Relaxed structures from a DFT study of a Si vacancy near the interface of Al2O3 on 4H-SiC(0001)

They can include metastable forms and reference structures, such as a clean host or a free molecule. Learned potentials proposed many of the starting structures, and made any amorphous part.

A periodic cell (Al50C75H4O81Si74, charge -4), relaxed in HSE06:
284
Lattice="11.0974 0 0 -0.4268 11.0892 0 0.2194 0.2714 24.2736" pbc="T T T"
C 8.172 0.786 0.134
C 10.32 3.071 0.236
C 7.309 3.733 0.221
C 4.279 4.423 0.17
C 6.488 6.644 0.221
C 3.432 7.49 0.246
C 0.44 8.191 0.216
C 8.687 8.9 0.24
C 5.584 9.615 0.179
C 0.053 0.082 0.292
C 5.169 1.497 0.31
C 2.582 10.461 0.268
C 2.206 2.323 0.376
C 1.291 5.222 0.376
C 9.467 5.964 0.421
Si 6.475 0.249 0.837
Si 8.598 2.513 0.827
Si 4.739 6.177 0.804
Si 6.899 8.384 0.807
Si 0.455 1.83 0.912
Si 5.597 3.251 0.865
Si 7.733 5.443 0.924
Si 1.714 7 0.891
Si 3.914 9.185 0.905
Si 0.87 9.888 0.904
Si 8.998 10.667 0.876
Si 3.487 1.056 0.997
Si 2.638 4.039 1.023
Si 9.913 7.685 1.012
Si 10.71 4.733 1.086
C 6.464 0.277 2.736
C 8.593 2.514 2.74
C 5.594 3.249 2.734
C 4.737 6.212 2.691
C 6.917 8.423 2.689
C 3.87 9.194 2.746
C 3.468 1.042 2.829
C 0.486 1.798 2.789
C 2.625 4.007 2.838
C 7.74 5.468 2.774
C 1.753 6.965 2.76
C 9.884 7.695 2.849
C 0.904 9.918 2.779
C 9.015 10.657 2.76
C 10.723 4.732 2.901
Si 1.754 0.549 3.432
Si 9.863 1.294 3.413
Si 6.875 2.022 3.397
Si 3.915 2.787 3.447
Si 6.02 4.983 3.445
Si 8.149 7.189 3.418
Si 5.181 7.936 3.404
Si 2.19 8.673 3.418
Si 10.293 9.429 3.433
Si 7.302 10.13 3.406
Si 4.336 10.878 3.436
Si 0.929 3.513 3.494
Si 8.985 4.238 3.467
Si 3.057 5.751 3.482
Si 0.08 6.472 3.492
C 6.159 4.849 5.208
C 2.867 5.691 5.242
C 5.216 8.133 5.17
C 1.755 0.545 5.313
C 9.87 1.289 5.304
C 6.881 1.975 5.292
C 3.901 2.777 5.317
C 9.046 4.237 5.34
C 8.146 7.199 5.299
C 2.183 8.682 5.3
C 10.298 9.432 5.313
C 7.342 10.147 5.295
C 4.3 10.921 5.313
C 0.916 3.471 5.355
C 0.029 6.488 5.356
Si 6.458 0.265 5.906
Si 3.472 1.065 5.919
Si 0.476 1.773 5.935
Si 8.57 2.519 5.918
Si 5.627 3.303 5.893
Si 2.645 4.062 5.915
Si 10.744 4.735 5.941
Si 7.679 5.46 5.9
Si 1.798 6.927 5.923
Si 9.838 7.697 5.926
Si 6.819 8.403 5.891
Si 3.93 9.133 5.889
Si 0.919 9.899 5.924
Si 9.011 10.658 5.918
C 6.446 0.279 7.808
C 3.465 1.045 7.814
C 0.483 1.768 7.827
C 8.575 2.512 7.82
C 5.617 3.26 7.807
C 2.622 4 7.824
C 10.73 4.734 7.836
C 7.741 5.482 7.808
C 1.76 6.951 7.831
C 9.861 7.706 7.815
C 6.869 8.426 7.81
C 3.89 9.17 7.815
C 0.913 9.9 7.819
C 9.011 10.653 7.813
C 4.751 6.22 8.046
Si 8.137 0.782 8.424
Si 5.184 1.543 8.405
Si 2.201 2.288 8.429
Si 10.287 3.003 8.42
Si 7.306 3.784 8.432
Si 4.343 4.53 8.41
Si 1.353 5.228 8.442
Si 9.433 5.978 8.429
Si 6.425 6.689 8.439
Si 3.496 7.419 8.428
Si 0.483 8.164 8.435
Si 8.56 8.92 8.426
Si 5.592 9.637 8.447
Si 2.626 10.403 8.432
Si 10.727 11.125 8.422
C 8.118 0.777 10.338
C 5.182 1.54 10.297
C 10.274 2.985 10.313
C 9.471 5.997 10.322
C 8.571 8.936 10.322
C 10.726 11.114 10.315
C 2.193 2.277 10.359
C 7.33 3.794 10.376
C 4.326 4.439 10.352
C 1.343 5.206 10.37
C 6.511 6.699 10.377
C 3.428 7.468 10.376
C 0.481 8.167 10.352
C 5.584 9.641 10.388
C 2.609 10.43 10.361
Si 4.76 6.209 10.843
Si 3.489 1.071 10.939
Si 0.473 1.759 10.882
Si 8.557 2.501 10.873
Si 5.624 3.261 10.9
Si 2.639 3.997 10.934
Si 10.709 4.726 10.926
Si 9.86 7.724 10.941
Si 0.908 9.886 10.934
Si 8.997 10.65 10.886
Si 6.4 0.284 10.969
Si 7.802 5.537 11.034
Si 1.759 6.926 10.96
Si 6.878 8.403 11.008
Si 3.865 9.158 10.954
H 0.479 1.704 12.364
H 4.699 6.173 12.36
O 10.613 4.649 12.518
O 9.08 10.737 12.534
O 6.18 0.361 12.619
O 3.637 1.179 12.637
O 8.448 2.435 12.558
O 5.646 3.189 12.597
O 2.775 4.015 12.641
O 9.755 7.904 12.614
O 6.934 8.288 12.622
O 3.725 9.277 12.631
O 0.88 9.708 12.601
O 8.07 5.661 12.695
O 1.821 6.872 12.65
Al 4.057 2.942 13.513
Al 8.143 7.42 13.541
Al 4.232 10.862 13.456
Al 9.34 4.137 13.608
Al 2.044 8.514 13.629
Al 10.152 9.461 13.65
Al 9.554 1.072 13.712
Al 6.915 2.358 13.721
Al 2.56 5.445 13.883
O 10.305 2.641 14.142
O 10.435 11.133 14.426
O 7.956 1.035 14.603
O 5.122 1.971 14.64
O 7.738 3.768 14.598
O 8.722 8.899 14.624
O 2.719 10.159 14.617
O 3.942 4.416 14.724
O 2.889 7.103 14.727
O 0.492 8.838 14.775
O 1.972 1.628 14.928
Al 1.05 10.999 14.86
Al 0.691 2.796 15.04
O 1.28 4.545 14.96
O 9.776 5.229 15.043
O 7.641 6.824 15.244
O 5.133 10.499 15.157
Al 7.987 5.143 15.7
Al 6.675 11.203 15.778
Al 0.153 5.485 15.959
Al 3.803 9.631 16.063
Al 4.723 1.375 16.232
Al 8.15 8.39 16.213
Al 4.423 4.389 16.407
Al 2.828 7.171 16.474
O 10.94 2.415 16.642
O 0.957 6.907 16.591
Al 0.361 8.635 16.591
O 0.557 10.659 16.636
O 6.196 4.378 16.781
O 4.516 8.016 16.839
O 6.382 1.396 16.897
O 2.302 8.888 16.862
O 7.359 10.025 16.888
O 3.457 11.128 17.043
O 4.024 2.771 17.133
O 9.696 8.463 17.164
O 8.883 5.085 17.311
O 3.234 5.54 17.267
Al 0.217 0.951 17.538
O 0.341 4.725 17.635
Al 6.824 2.958 17.706
O 7.271 7.459 17.716
Al 10.027 3.588 17.753
Al 1.903 10.444 17.863
O 8.51 2.659 18.095
Al 5.61 7.788 18.226
O 1.821 1.102 18.369
Al 1.872 5.17 18.424
Al 8.622 6.489 18.36
O 9.63 11.264 18.517
Al 3.259 2.104 18.576
O 0.578 9.055 18.63
Al 7.127 10.319 18.677
O 5.538 9.499 18.885
Al 9.9 9.065 19
O 10.608 2.654 19.246
O 2.356 3.551 19.201
Al 9.132 1.479 19.401
O 6.138 3.473 19.376
O 9.812 7.23 19.421
O 2.674 10.023 19.367
O 7.372 0.815 19.528
O 4.591 1.192 19.482
O 5.344 6.477 19.541
O 8.182 9.297 19.604
O 1.688 6.432 19.691
Al 4.298 10.468 19.688
O 8.113 5.519 19.755
Al 1.776 8.421 19.849
Al 6.456 5.134 19.966
Al 0.988 2.849 20.13
Al 5.877 2.077 20.486
O 3.39 8.146 20.58
Al 9.42 6.285 20.933
O 10.2 9.738 20.898
O 1.498 1.375 21.038
Al 4.409 6.918 21.132
O 9.599 1.177 21.2
O 0.665 4.186 21.205
Al 1.499 5.806 21.45
Al 8.532 9.197 21.416
O 4.518 10.322 21.443
Al 11.129 0.274 21.505
O 1.359 9.055 21.53
O 4.391 2.557 21.606
O 3.411 5.467 21.602
O 11.015 6.84 21.728
O 8.28 7.408 21.7
O 7.19 2.346 21.785
O 6.453 5.158 21.786
O 5.749 7.894 21.851
O 9.242 4.697 22.006
O 7.277 10.37 21.957
Al 3.02 9.334 22.057
Al 2.95 1.445 22.152
Al 8.253 0.954 22.41
Al 7.651 3.963 22.549
Al 5.767 9.606 22.509
Al 6.894 6.797 22.591
Al 0.014 8.488 22.588
Al 3.918 4.066 22.654
Al 10.831 4.229 22.774
O 2.732 10.956 23.021
O 0.376 0.367 23.145
O 3.529 8.003 23.085
O 9.39 9.147 23.102
O 2.58 2.821 23.182
O 1.226 5.272 23.227
H 5.368 1.743 23.492
H 9.749 6.289 23.609

A periodic cell (Al50C75H4O81Si74, charge +1, net moment 1 μB), relaxed in HSE06:
284
Lattice="11.0974 0 0 -0.4268 11.0892 0 0.2194 0.2714 24.2736" pbc="T T T"
C 8.173 0.811 0.126
C 10.319 3.095 0.235
C 7.302 3.761 0.231
C 4.276 4.465 0.215
C 6.476 6.673 0.243
C 0.435 8.212 0.225
C 5.581 9.646 0.189
C 0.057 0.102 0.293
C 5.168 1.545 0.338
C 3.423 7.538 0.31
C 8.678 8.925 0.261
C 2.584 10.499 0.281
C 2.213 2.358 0.388
C 1.281 5.248 0.386
C 9.441 5.986 0.456
Si 6.481 0.289 0.803
Si 8.6 2.535 0.799
Si 4.735 6.22 0.787
Si 6.89 8.421 0.784
Si 0.456 1.855 0.888
Si 5.601 3.297 0.877
Si 7.71 5.457 0.932
Si 1.701 7.02 0.892
Si 3.919 9.233 0.908
Si 0.872 9.908 0.888
Si 9 10.697 0.854
Si 3.484 1.092 0.994
Si 2.628 4.078 1.029
Si 9.909 7.707 0.997
Si 10.695 4.75 1.068
C 6.467 0.326 2.725
C 8.594 2.538 2.732
C 6.92 8.472 2.721
C 3.467 1.076 2.837
C 0.493 1.818 2.785
C 5.591 3.307 2.789
C 7.698 5.483 2.831
C 4.741 6.279 2.762
C 1.765 6.965 2.814
C 3.893 9.238 2.798
C 0.919 9.931 2.783
C 9.03 10.686 2.755
C 2.62 4.055 2.883
C 10.707 4.751 2.9
C 9.88 7.712 2.855
Si 5.206 8.013 3.315
Si 1.752 0.567 3.42
Si 9.869 1.323 3.394
Si 6.887 2.059 3.372
Si 8.98 4.249 3.443
Si 8.158 7.212 3.406
Si 2.188 8.696 3.411
Si 10.3 9.449 3.414
Si 7.325 10.204 3.363
Si 4.347 10.948 3.408
Si 3.903 2.802 3.452
Si 0.906 3.526 3.473
Si 5.971 5.039 3.463
Si 3.086 5.776 3.488
Si 0.065 6.482 3.47
C 1.755 0.549 5.308
C 9.864 1.315 5.293
C 6.872 2.061 5.277
C 3.886 2.763 5.33
C 0.9 3.519 5.345
C 8.954 4.272 5.325
C 0.086 6.467 5.341
C 8.113 7.222 5.291
C 2.236 8.666 5.3
C 10.305 9.436 5.301
C 7.307 10.198 5.258
C 4.342 10.925 5.289
C 5.835 5.092 5.4
C 3.223 5.731 5.419
Si 6.464 0.339 5.916
Si 3.456 1.046 5.934
Si 0.475 1.785 5.942
Si 8.569 2.537 5.933
Si 5.58 3.274 5.945
Si 7.647 5.506 5.944
Si 9.87 7.709 5.926
Si 6.887 8.5 5.885
Si 3.905 9.233 5.91
Si 0.919 9.912 5.932
Si 9.024 10.676 5.915
Si 2.62 3.994 5.966
Si 10.697 4.747 5.952
Si 1.821 6.939 5.967
C 4.629 5.814 6.102
C 4.718 6.139 7.625
C 6.829 8.422 7.75
C 6.444 0.291 7.79
C 3.461 1.024 7.808
C 0.472 1.762 7.82
C 8.565 2.513 7.814
C 5.603 3.246 7.817
C 2.599 3.974 7.837
C 10.704 4.727 7.826
C 7.724 5.477 7.803
C 1.748 6.933 7.827
C 9.853 7.696 7.791
C 3.908 9.143 7.774
C 0.908 9.887 7.804
C 8.998 10.65 7.791
Si 8.137 0.785 8.439
Si 5.172 1.523 8.43
Si 10.275 2.991 8.44
Si 4.311 4.457 8.436
Si 9.426 5.977 8.44
Si 6.415 6.677 8.378
Si 3.472 7.4 8.386
Si 0.466 8.163 8.445
Si 8.566 8.919 8.41
Si 5.592 9.659 8.442
Si 2.605 10.394 8.438
Si 10.717 11.117 8.431
Si 2.181 2.251 8.459
Si 7.303 3.765 8.46
Si 1.317 5.203 8.466
C 8.11 0.772 10.327
C 5.171 1.536 10.293
C 10.263 2.972 10.314
C 4.319 4.471 10.326
C 9.442 5.991 10.303
C 6.43 6.693 10.268
C 3.458 7.415 10.289
C 0.471 8.146 10.329
C 8.553 8.922 10.282
C 5.575 9.644 10.329
C 2.607 10.4 10.334
C 10.72 11.097 10.306
C 2.191 2.257 10.361
C 7.315 3.788 10.367
C 1.314 5.186 10.365
Si 0.463 1.742 10.899
Si 8.547 2.493 10.9
Si 5.617 3.251 10.918
Si 2.617 3.986 10.947
Si 10.668 4.714 10.94
Si 4.753 6.205 10.916
Si 1.75 6.905 10.941
Si 9.841 7.711 10.944
Si 3.873 9.139 10.924
Si 0.9 9.861 10.939
Si 8.986 10.64 10.893
Si 6.396 0.276 10.969
Si 3.487 1.044 10.958
Si 7.759 5.545 11.006
Si 6.853 8.405 10.955
H 0.483 1.69 12.372
H 4.736 6.203 12.405
O 10.537 4.655 12.519
O 9.066 10.718 12.523
O 6.167 0.301 12.591
O 3.637 1.13 12.631
O 8.435 2.425 12.559
O 5.612 3.175 12.586
O 2.784 4.001 12.624
O 7.934 5.751 12.623
O 1.85 6.871 12.598
O 9.727 7.898 12.59
O 6.886 8.285 12.55
O 3.751 9.223 12.573
O 0.889 9.666 12.578
Al 8.079 7.427 13.529
Al 4.245 10.786 13.458
Al 4.029 2.889 13.555
Al 9.559 1.017 13.743
Al 9.381 4.051 13.686
Al 2.007 8.465 13.656
Al 10.154 9.417 13.676
Al 6.908 2.363 13.76
Al 2.56 5.393 13.937
O 10.341 2.579 14.136
O 10.474 11.093 14.394
O 7.953 1.018 14.594
O 5.155 1.955 14.637
O 7.75 3.772 14.574
O 8.678 8.9 14.594
O 2.721 10.107 14.574
O 3.936 4.375 14.725
O 2.866 7.058 14.713
O 0.471 8.76 14.757
O 2.027 1.641 14.877
Al 1.087 11.015 14.86
O 1.269 4.523 14.952
Al 0.715 2.771 15.066
O 9.777 5.186 15.061
O 5.143 10.458 15.125
O 7.638 6.81 15.224
Al 7.966 5.133 15.72
Al 6.677 11.173 15.772
Al 0.151 5.467 15.979
Al 3.817 9.606 16.055
Al 4.739 1.369 16.24
Al 8.153 8.376 16.208
Al 4.442 4.377 16.415
Al 2.836 7.151 16.473
O 10.966 2.38 16.645
O 0.971 6.88 16.61
Al 0.374 8.608 16.586
O 0.583 10.658 16.611
O 6.229 4.359 16.752
O 4.525 8.002 16.815
O 2.303 8.87 16.831
O 6.398 1.37 16.893
O 7.365 10.009 16.89
O 3.468 11.109 17.013
O 4.044 2.761 17.135
O 9.708 8.458 17.142
O 8.884 5.063 17.323
O 3.251 5.525 17.258
Al 0.24 0.925 17.559
O 0.35 4.696 17.635
Al 6.851 2.937 17.693
O 7.294 7.444 17.704
Al 10.04 3.563 17.756
Al 1.922 10.423 17.85
O 8.533 2.617 18.082
Al 5.632 7.784 18.189
O 1.846 1.073 18.382
Al 1.881 5.162 18.412
Al 8.641 6.476 18.361
O 9.661 11.224 18.545
Al 3.268 2.103 18.577
O 0.583 9.067 18.63
Al 7.128 10.315 18.676
O 5.551 9.48 18.889
Al 9.898 9.072 18.966
O 2.37 3.547 19.205
O 10.624 2.63 19.254
O 2.721 9.96 19.329
Al 9.154 1.459 19.4
O 6.169 3.463 19.362
O 9.816 7.246 19.422
O 4.594 1.19 19.493
O 5.363 6.465 19.512
O 7.372 0.812 19.555
O 8.195 9.311 19.614
O 1.7 6.427 19.682
Al 4.315 10.471 19.67
O 8.134 5.522 19.777
Al 1.778 8.424 19.848
Al 6.478 5.119 19.947
Al 1.005 2.849 20.13
Al 5.919 2.058 20.458
O 3.349 8.109 20.662
Al 9.431 6.306 20.928
Al 4.435 6.887 21.049
O 10.206 9.698 20.978
O 1.523 1.383 21.061
O 9.621 1.153 21.207
O 0.689 4.19 21.215
Al 1.517 5.821 21.43
Al 8.515 9.197 21.411
O 4.505 10.321 21.438
Al 11.163 0.263 21.502
O 1.366 9.133 21.533
O 4.429 2.571 21.626
O 3.432 5.479 21.623
O 11.032 6.859 21.737
O 8.281 7.41 21.726
O 7.209 2.35 21.799
O 6.445 5.154 21.792
O 5.719 7.875 21.869
O 9.248 4.714 22.034
O 7.264 10.362 21.981
Al 2.99 1.465 22.142
Al 3.025 9.339 22.057
Al 8.26 0.949 22.377
Al 7.66 3.968 22.529
Al -0.009 8.544 22.528
Al 5.744 9.598 22.491
Al 3.955 4.083 22.64
Al 6.885 6.791 22.578
Al 10.844 4.24 22.75
O 9.361 9.153 23.142
O 2.776 10.986 23.061
O 0.397 0.356 23.156
O 2.627 2.839 23.21
O 1.229 5.287 23.246
O 3.538 8.098 23.181
H 5.362 1.832 23.517
H 9.691 6.294 23.64
